{"formula": "amorphous Ga-Zn-O with Ga:Zn = 1:1", "case": "Zn atom (bonded to 5 O at 1.95 to 2.22 Å), pristine, quenched model 3", "xc": "r²SCAN with semicore states", "remark": "such values missed their lab check; a learned potential made the glass", "C_Q (e²qQ/h) of ⁶⁷Zn [MHz]": -14.6}
{"formula": "bulk InSb (F-43m) in which 1.56% of the antimony sites are occupied by oxygen (impurity density 2.3×10²⁰ cm⁻³)", "case": "neutral dopant in a periodic supercell, lattice parameters fixed at undoped r2SCAN+rVV10 values, -43m site symmetry", "xc": "r2SCAN", "remark": "not checked against measurements", "avg. NN bond length at the O atom [Å]": 2.342, "O offset from the regular lattice position [Å]": 0.00, "average distance from the original host atom to its nearest neighbors before substitution [Å]": 2.824}